First-principles data

formula, space group, system, theory, remark, result
interstitial hydrogen in amorphous indium aluminum oxide (In:Al = 2:1), -, "E_F − E_CBM = 0, Δμ = 0 with respect to ½H₂", HISS, "a learned potential made the glass; not checked against measurements; some of its traps are shallow in r2SCAN, and may ionise in a larger cell", "standard deviation of the formation energy over sites, charge state -1 0.45 eV"
hydroxylated rutile SnO₂(110) with surface densities of 4.7 terminal and 4.7 bridging OH per nm², -, "C atom (in C2H5Zn; bonded to 3 H and C) of the adsorbed product of the step O-H* + ZnEt2 → O-ZnEt* + C2H6, at a coverage of 0.78/nm²", r2SCAN ΔSCF on r2SCAN+rVV10 geometries, not checked against measurements; the product may have lower forms, carbon 1s binding-energy shift relative to gas-phase Zn(C2H5)2 C bonded to 3 H and C -0.91 eV; initial-state part of the C 1s shift (relative to C bonded to 3 H and C in gaseous ZnEt2) 0.11 eV; relaxation (final-state) contribution to the C 1s core-level shift relative to C bonded to 3 H and C in gaseous Zn(C2H5)2 -1.02 eV
amorphous indium zinc oxide with an atomic In:Zn ratio of 1:3, -, "O atom (bonded to 1 In and 2 Zn; to 1 In and 3 Zn without the defect; 2.97 Å from the defect) at interstitial H (charge -1; as H on metal; nearest metals Zn at 1.6 Å, Zn at 1.7 Å, Zn at 2.0 Å, Zn at 2.6 Å and Zn at 3.4 Å)", HSE06 on r2SCAN geometries, "such values missed their lab check; a learned potential made the glass; usually not the lowest form at this charge; the sign means little, as η is near 1", ¹⁷O quadrupolar coupling constant C_Q -2.57 MHz
adsorbate-free Rh (111) facet, -, "Cl atom (bonded to W; one of 2 alike) of intact adsorbed WCl6, at a coverage of 1.01/nm²", RPBE ΔSCF on r2SCAN+rVV10 geometries, "its lab check passed, but had no case like this; at best metastable, as a reacted form is lower; a charge-transfer final state, so the main line may lie higher", "Cl 2p3/2 core-level binding energy (CLBE, Fermi-level reference, aligned to one measured peak) 197.56 eV"
TaC, Fm3̄m, "unsupported 0.47-nm-thick nanosheet with (110) faces, made, 3-layer slab at 300 K, current in the [11̄0] direction", PBEsol on rescaled r2SCAN geometries, not checked against measurements, ballistic conductance normalised to width 6.23 G₀/nm; ballistic conductance per unit area 1.02 ×10¹⁵ S/m²; bulk-normalized ballistic conductance per area 0.946; conductivity relative to bulk at the same constant relaxation time 0.575; majority-spin ballistic conductance fraction G_maj/(G_maj + G_min) 52 %
ZnO, -, "complex of a missing zinc atom and an aluminum atom occupying a zinc lattice site, C1-symmetric defect with net charge -1", r2SCAN meta-GGA, "the defect has a further local mode, which wasn't calculated", average Al–O bond length over 3 bonds to the defect Al 1.775 Å; total spin moment m_spin 0 μ_B
monoclinic Ga₂O₃, -, "complex of interstitial oxygen and a germanium atom occupying a gallium lattice site, charge 0, spin 1/2, on the Ga site with 4 O at a mean 1.84 Å, about C1 symmetry, nucleus: Ga with 5 O at 1.86 to 1.99 Å, 1.99 Å from the atom with the most spin", r2SCAN on HSE06 geometries, this charge is never the stable one; the isotropic part lacks core polarization; in a test radical the isotropic part was over 25% off the all-electron value, "⁶⁹Ga isotropic hyperfine coupling -54.8 MHz; b(⁶⁹Ga) (axial hf term, A∥ = a + 2b) 1.88 MHz"
monoclinic ZrO2, P21/c, "Mg on Zr's site, net spin 2 μB at charge +2 and 1 μB at charge +1", HISS + one-dimensional multiphonon theory with HSE06 coupling, "the same atoms are lower as another defect; the carrier changes its orbital on the way; the host also self-traps holes; from an extrapolated curve; such values missed their lab check badly, and real capture can be far faster", "hole trapping cross-section at 300 K, direct multiphonon mechanism, trap charge +1 before capture 4.1e-17 cm²"
"TiN(111), with a full layer of NH in the places of the next N", -, "reaction N-TiCl3* + H → N-TiCl2* + HCl (ligand's removal by a hydrogen atom; following N-H* + TiCl4 → N-TiCl3* + HCl; the grafted Ti is bonded to one N and two NH of the surface), 0.93 nm² slab cell", r2SCAN+rVV10, -, TS distance between the H and Cl atoms that become bonded 1.87 Å; transition-state interatomic distance of the Ti–Cl bond broken in the reaction 2.39 Å; lower bound on the size of the imaginary frequency along the reaction coordinate at the TS 655 cm^-1
extra Ga atom in amorphous SiOₓ with x = 1.75, -, "ensemble mean over amorphous models, lowest-energy site in each", r2SCAN meta-GGA, not checked against measurements; the glass is a bond-switching model, (+/0) defect level above the top of the valence band 2.92 eV
ferroelectric o-phase (Pca21) ZrO₂ (001) layer between two grounded W (110) contacts, -, "8 cation planes thick, bcc W strained to fit the film, abrupt single-domain model, polarization counted from cubic fluorite, with 1 O removed for each outermost cation at its top interface, at the bottom electrode", RPBE on r2SCAN+rVV10 geometries, the same calculation in r2SCAN+rVV10 missed its lab check; includes any change in the interface's bonding, n-type Schottky barrier for P away from the electrode relative to P toward it -0.49 eV
"aqueous-phase B–O bond scission by H2O, assisted by H₃PO₄, in the BF₂–OSi(OH)₃ cluster model of borosilicate glass", -, "extra explicit waters: 3, etchant: 1 M, mechanism: associative", ωB97M-V/SMD//B3LYP-D4, "this method missed its lab check; the change with temperature is unreliable; a deeper minimum may come first, from which it would be higher", activation free energy at 80 °C (largest rise from the reactants or any earlier minimum) 43.7 kJ/mol; log10 of the Eyring rate constant per bond (s⁻¹) at 80 °C and 1 M etchant 6.4; activation free energy at 160 °C (largest rise from the reactants or any earlier minimum) 43.7 kJ/mol
"the aqueous conversion of [Ca(SO4)(H2O)7] (square antiprismatic, singlet, ligand bound by 1 sulfuryl O) to [Ca(SO4)(H2O)6] (capped trigonal prismatic, singlet, ligand bound by 1 sulfuryl O)", -, "balanced by liquid water; ligand, in any protonation state: sulfate", ωB97M-V/SMD//B3LYP-D4 with no outer waters, not checked against measurements, standard free energy change ΔG° at 25 °C -5.0 kJ/mol
ferroelectric Pca2_1 Hf₀.₅Zr₀.₅O₂(001) film sandwiched between Ti-terminated TiN(111) electrodes under short-circuit conditions, -, "8 cation planes thick, ordered alloy, rock-salt TiN strained to fit the film, abrupt single-domain model, polarization counted from cubic fluorite, with 1/2 O added and 1/2 H added for each outermost cation at its top interface", TASK on r2SCAN+rVV10 geometries, "not checked against measurements; such voltages were far off in lab checks, mostly with the wrong sign", "built-in potential difference at zero D field (electron SBH, top minus bottom) 0.26 V"
superlattice of alternating (111) layers of perovskite CaTiO₃ and CaHfO₃, -, "2 and 2 cation planes in turn, stress-free, space group Pc, pseudocubic axes a ≤ b ≤ c, single domain at 0 K and fixed strain", DFT-LDA, the same calculation in r2SCAN+rVV10 missed its lab check; r2SCAN+rVV10 overestimates undoped CaTiO3's permittivity, smallest principal component of the static permittivity tensor 49.4; principal static dielectric constant ε_2 (ε_1 ≤ ε_2 ≤ ε_3) 57.4; static relative permittivity ε_r (maximum principal value) 65.4
gas-phase protolysis MoCp2Cl2 + HCOOH → Mo(HCOO)CpCl2 + CpH, -, -, PBE0-D3(BJ)//ωB97X-D3(BJ), the same calculation in ωB97M-V missed its lab check on activation energies, "ΔH‡ (298 K, singlet path, vs. separated reactants) 129.0 kJ/mol"
BN, F-43m, "Si on B's site next to a vacancy of B, charge -1, spin 1/2, about Cs symmetry, nucleus: N with 4 B at 1.56 to 1.59 Å, 2.43 Å from the atom with the most spin", HSE06 hybrid DFT, -, smallest-magnitude principal value of the ¹⁴N hyperfine tensor 6.06 MHz; intermediate-magnitude principal value of the ¹⁴N hyperfine tensor 6.14 MHz; principal ¹⁴N hyperfine coupling constant of largest magnitude 14.2 MHz; core-polarization correction to the ¹⁴N Fermi-contact hyperfine coupling -2.44 MHz
reaction Al(CH3)3* → Al(CH3)2* + CH3* on Al/Ni-terminated NiAl(110) precovered with 2.4 dmap per nm², -, "1.64 nm² cell, dmap: 1-dimethylamino-2-propoxide", harmonic transition-state theory on r2SCAN+rVV10//rev-vdW-DF2, "the same calculation in rev-vdW-DF2 missed its lab check on clean surfaces' barriers; the layer rearranges into a higher form than its reference, and a lower one may exist; the layer rearranges into a lower form than its reference; the layer has a lower arrangement that the search missed; the saddle has no imaginary mode on a rigid slab", "300 °C reverse rate constant per site at unit coverages, log10(k/s⁻¹) 6.2"
IrO2, P42/mnm, "interstitial He, under 1 bar of He, if no compound forms", r2SCAN+rVV10 on rescaled r2SCAN geometries, not checked against measurements, "log₁₀ c_eq (dissolved He atoms per host atom, T = 100 °C) -34.2; log₁₀ c_eq (dissolved He atoms per host atom, T = 400 °C) -21.8; log₁₀ c_eq (dissolved He atoms per host atom, T = 800 °C) -16.0"
amorphous 4:2:3 indium-gallium-zinc oxide, -, "O atom (bonded to 3 In; to 4 In without the defect; 2.36 Å from the defect) at an O vacancy (charge +2; the missing O was bonded to 2 In, 1 Ga and 1 Zn; nearest metals In at 2.1 Å, Zn at 2.3 Å, Ga at 2.5 Å, In at 2.7 Å and In at 3.4 Å)", LAK on r2SCAN geometries, such values missed their lab check; a learned potential made the glass, ¹⁷O quadrupolar coupling constant C_Q 3.92 MHz
β-Si₃N₄(0001) with surface densities of 6.0 nm⁻² for NH₂ and 6.0 nm⁻² for NH, -, "band of the bend of NH bonded to two B and Si (the higher in wavenumber of 2 such; one mode per cell) at the reacting site after the step N-H* + B2H6 → N-B2H5* + H2, lateral cell size 1.5 nm²", r2SCAN+rVV10, not checked against measurements; the product may have lower forms, surface-normal component of the infrared intensity per cell 37 km/mol
Al(CH3)2Cl adsorbed on Al-terminated Al3Ta(110) precovered with 8.6 CH3 per nm², -, 1.4 nm² cell, rev-vdW-DF2, this method missed its lab check on clean surfaces; the layer has a lower arrangement that the search missed; it binds differently on the clean surface, "change in adsorbate binding energy from the clean surface (positive = weakened, negative = strengthened) 0.96 eV"
N diffusion along the Σ5 (210)[001] symmetric tilt grain boundary in fcc Cu, -, -, DFT (PBEsol), the same calculation in r2SCAN missed its lab check, interstitial N migration energy along [001] 0.44 eV; interstitial N migration energy along [12̄0] 0.67 eV
amorphous In-Ga-Zn oxide (In:Ga:Zn = 5:1:3), -, "In atom (bonded to 5 O; 3.96 Å from the defect) at interstitial H (charge -1; as H on metal; nearest metals In at 1.8 Å, In at 1.9 Å, Zn at 2.7 Å, Zn at 3.4 Å and In at 3.4 Å)", r2SCAN meta-GGA, "such values missed their lab check, which had only other elements; a learned potential made the glass; usually not the lowest form at this charge; includes a lasting rearrangement of the glass", ¹¹⁵In nuclear quadrupole coupling constant (C_Q) 291 MHz; EFG tensor asymmetry 0.49
amorphous InGaZnO₄ with 6.9 OH/nm², -, "band of the torsion of CH3 bonded to C (mixed with the skeletal bend at N bonded to two C and Si; one mode per cell) at the reacting site before the step O-SiH2(NEt2)* + H2O → O-SiH2(OH)* + HNEt2 (earlier: SiH2(NEt2)2 binds at O-H and loses NEt2 as HNEt2), lateral cell size 1.2 nm²", rev-vdW-DF2, "such values missed their lab check in r2SCAN+rVV10; one small patch, and a learned potential made the glass", ω_harm 324 cm^-1
adsorbate-free Pt (111) facet, -, "surface Pt atom (bonded to 9 Pt, and to O of the adsorbate; 0.1 Å above the adsorbate-free surface's top heavy atom; one of 3 alike) beside intact adsorbed RuO4, at a coverage of 0.94/nm²", r2SCAN on r2SCAN+rVV10 geometries, -, "ground-state Bader charge of Pt 0.19 e; Q_Bader of Pt (final state, incl. core-hole charge) 0.20 e"
Ru, P6₃/mmc, "decohesion at a (0001) layer of cadmium atoms substituting for ruthenium, 3.95 Cd atoms/nm² (1 per 4 primitive surface cells), charge-neutral supercell, cleaved between atomic layers 2.13 Å apart", PBEsol on rescaled r2SCAN geometries, the same calculation in r2SCAN missed its lab check; may be of another magnetic state, "change in relaxed work of separation per Cd atom (bulk-to-surface segregation energy, negative if embrittling) -2.35 eV; relative change in relaxed work of separation with respect to the pure crystal -24.5 %"
gaseous Ta(OEt)2, -, name: diethoxotantalum, binary-encounter-Bethe (BEB) theory on G0W0 levels//ωB97X-D3(BJ), not checked against measurements; a ground state's spin is unsure, σ_max (total electron-impact ionization) 21.8 Å²; electron kinetic energy at the ionisation cross-section peak (E_peak) 71 eV
gaseous PbOCl, -, name: chlorooxolead, G0W0@ωB97X-D3(BJ)//ωB97X-D3(BJ), not checked against measurements, "ionisation energy of occupied level 1, counted from the highest, degenerate levels grouped 10.4 eV; ionisation energy of occupied level 2, counted from the highest, degenerate levels grouped 10.7 eV; ionisation energy of occupied level 3, counted from the highest, degenerate levels grouped 10.8 eV; ionisation energy of occupied level 4, counted from the highest, degenerate levels grouped 11.4 eV; ionisation energy of occupied level 5, counted from the highest, degenerate levels grouped 11.4 eV; ionisation energy of occupied level 6, counted from the highest, degenerate levels grouped 11.5 eV"
wurtzite-phase Al₀.₆₇Sc₀.₃₃N(0001) layer between two platinum (111) contacts held at the same potential, -, "8 cation planes thick, ordered alloy with zigzag chains of the rarer cation, fcc Pt strained to fit the film, single domain, with 1/3 O added for each outermost cation at its top interface, polarized away from the top interface", PBEsol on r2SCAN+rVV10 geometries, not checked against measurements; an interface reacted, change in conduction band offset at the top electrode relative to the stoichiometric interface -0.29 eV
"TiO₂(101) (anatase, clean surface)", -, "C atom (in C5HF6O2; bonded to 3 F and C; one of 2 alike) of reacted hexafluoroacetylacetone (enol) (split into C5HF6O2 (on Ti) and H (on O)), at a coverage of 0.86/nm²", r2SCAN ΔSCF on r2SCAN+rVV10 geometries, not checked against measurements; other products may be lower, "C 1s core-level shift relative to C bonded to 3 F and C in gas-phase Hhfac, averaged over 2 such atoms -1.30 eV; initial-state part of the C 1s shift (relative to C bonded to 3 F and C in gaseous Hhfac, a mean over 2 such atoms) -0.13 eV; final-state (screening) part of the C 1s shift (relative to C bonded to 3 F and C in gaseous Hhfac, a mean over 2 such atoms) -1.17 eV"
ZnH(C₂H₅) + SiH₄ → ZnH₂ + SiH₃CH₂CH₃ (gas-phase ligand exchange), -, -, transition-state theory with Eckart tunneling on ωB97M-V//ωB97X-D3(BJ), not checked against measurements, log10 of the per-collision reaction probability at 100 °C in the high-pressure limit -22.6; log10 of the per-collision reaction probability at 200 °C in the high-pressure limit -18.7; log10 of the per-collision reaction probability at 300 °C in the high-pressure limit -16.1; log10 of the per-collision reaction probability at 400 °C in the high-pressure limit -14.3